First-principles data

We ran rMS-RPBEl on TiZrMoIr (space group F-43m) and found that its calculated band gap is 0.00 eV.
We ran DFT (PBEsol) on NbPdGa (space group I4mm) and found that its C13 is 156.5 GPa, its C33 is 251.1 GPa, its C44 is 111.8 GPa, its orientationally averaged unscreened plasma frequency is 4.555 eV, its ab-plane unscreened plasma frequency is 4.786 eV and its unscreened plasma frequency along c is 4.054 eV.